First-principles data

tetragonal ordered Mg0.5Cd0.25Zn0.25S [P-4m2] by DFT-r2SCAN (remark: doubtful) => hole mass (harmonic mean over directions) 0.592 m_e